Relaxed structures from a DFT study of the aqueous cleavage of the Ge-Si bond of Ge(OH)3-SiH3 (a cluster model of SiGe) by HF2⁻ with NH4⁺; 3 further explicit waters, its parts already together

They can include metastable forms and fragments. Learned potentials proposed many of the starting structures.

The reactants' complex (2 F, 1 Ge, 17 H, 1 N, 6 O and 1 Si atoms, singlet), relaxed in B3LYP-D4 in a continuum of water:
28
pbc="F F F"
O 1.485 -0.822 1.646
Ge 1.807 0.68 0.71
O 0.87 2.046 1.403
O 1.096 0.45 -0.939
Si 4.142 1.182 0.702
F -1.543 -2.532 -0.296
F -1.179 -1.445 1.68
N -1.559 1.308 -1.172
O -2.876 -1.03 -2.105
O 0.745 -2.137 -1.693
O -1.759 1.177 1.674
H 0.53 -1.057 1.668
H -0.078 1.806 1.543
H 1.046 -0.506 -1.209
H 4.592 1.383 2.099
H 4.852 0.038 0.082
H 4.343 2.414 -0.095
H -1.375 -1.988 0.696
H -1.841 1.436 -0.182
H -2.112 0.524 -1.585
H -0.544 1.051 -1.174
H -1.714 2.171 -1.7
H -3.827 -1.068 -1.924
H -2.465 -1.634 -1.445
H -0.067 -2.365 -1.187
H 1.43 -2.732 -1.352
H -1.644 0.202 1.764
H -2.353 1.449 2.39

The products' complex (2 F, 1 Ge, 17 H, 1 N, 6 O and 1 Si atoms, singlet), relaxed in B3LYP-D4 in a continuum of water:
28
pbc="F F F"
O 1.227 2.072 -0.629
Ge 0.309 0.859 -1.505
O -0.256 -0.481 -0.493
O -0.948 1.505 -2.557
Si -0.608 -3.267 -2.188
F 1.448 0.127 -2.623
F 0.459 2.223 1.801
N 2.183 0.4 2.617
O -2.968 2.057 -0.84
O -1.696 0.909 1.327
O 1.614 -1.841 0.993
H -1.361 -3.382 -0.916
H -2.114 0.563 2.13
H -1.738 1.76 -2.001
H 0.834 -3.068 -1.912
H -1.134 -2.142 -2.995
H -0.777 -4.528 -2.957
H -0.857 -0.13 0.22
H 2.063 0.167 3.608
H 3.138 0.745 2.475
H 1.486 1.15 2.332
H 2.034 -0.458 2.035
H -3.077 3.006 -0.676
H -2.588 1.693 -0.004
H 0.928 2.156 0.334
H -0.902 1.448 1.618
H 2.337 -2.13 0.416
H 0.962 -1.412 0.389

An intermediate (2 F, 1 Ge, 17 H, 1 N, 6 O and 1 Si atoms, singlet), relaxed in B3LYP-D4 in a continuum of water:
28
pbc="F F F"
O -1.276 -2.121 -0.562
Ge 0.36 -1.164 -0.574
O -0.529 0.353 -1.094
O 0.553 -1.295 1.239
Si 1.706 -2.421 -2.098
F 1.973 0.059 -0.474
F 0.473 3.537 1.401
N 2.012 2.701 -0.738
O -3.352 -1.307 0.957
O -1.226 1.986 0.912
O -1.513 -0.053 2.591
H -1.137 -3.075 -0.456
H -1.409 0.102 -1.422
H 1.385 -0.863 1.491
H 1.988 -1.565 -3.277
H 1.007 -3.654 -2.537
H 2.979 -2.784 -1.428
H -0.33 2.802 1.201
H 1.548 2.983 -1.608
H 2.975 3.051 -0.747
H 2.008 1.648 -0.66
H 1.497 3.107 0.074
H -2.61 -1.648 0.384
H -3.787 -2.099 1.306
H -0.932 1.441 0.128
H -1.354 1.302 1.637
H -2.274 -0.493 2.141
H -0.735 -0.53 2.211

An intermediate (2 F, 1 Ge, 17 H, 1 N, 6 O and 1 Si atoms, singlet), relaxed in B3LYP-D4 in a continuum of water:
28
pbc="F F F"
O 0.203 1.859 -0.06
Ge -0.543 1.131 1.43
O -1.197 -0.419 0.184
O 0.494 -0.154 2.195
Si -2.833 1.486 2.005
F 0.366 -1.452 -2.886
F 0.217 2.453 2.532
N 1.955 0.217 -1.564
O 0.22 -2.559 -0.509
O -1.645 0.075 -2.385
O 2.44 -1.424 0.753
H 0.628 2.7 0.172
H -1.456 -0.147 -0.746
H 0.918 0.219 2.985
H -3.601 1.613 0.743
H -3.296 0.301 2.766
H -2.975 2.713 2.823
H -0.629 -1.238 0.047
H 1.376 -0.421 -2.178
H 1.326 0.894 -1.082
H 2.658 0.716 -2.115
H 2.413 -0.354 -0.831
H 1.095 -2.372 -0.106
H 1.8 -0.954 1.344
H -0.903 -0.538 -2.671
H -2.459 -0.324 -2.727
H 0.296 -2.24 -1.448
H 3.13 -1.783 1.331

An intermediate (2 F, 1 Ge, 17 H, 1 N, 6 O and 1 Si atoms, singlet), relaxed in B3LYP-D4 in a continuum of water:
28
pbc="F F F"
O 2.43 0.325 -0.319
Ge 1.684 -0.687 -1.548
O 0.316 -1.669 -1.066
O 1.142 0.196 -2.996
Si 0.579 -2.799 1.895
F 3.02 -1.728 -2.042
F -3.029 -0.199 0.956
N -0.755 0.7 2.305
O -2.085 -0.384 -1.219
O 0.584 2.203 0.327
O -0.824 1.906 -1.999
H 1.809 1.048 -0.033
H 0.413 -2.063 -0.088
H 1.867 0.669 -3.44
H 1.83 -3.532 2.353
H 0.557 -1.749 3.007
H -0.46 -3.735 2.493
H -2.615 -0.283 -0.014
H -0.936 1.236 3.16
H -0.245 1.295 1.612
H -1.655 0.386 1.889
H -0.189 -0.131 2.539
H -1.774 0.509 -1.517
H -1.249 -0.916 -1.161
H 0.882 3.108 0.504
H 0.045 2.244 -0.501
H -1.193 2.607 -2.558
H -0.148 1.441 -2.541
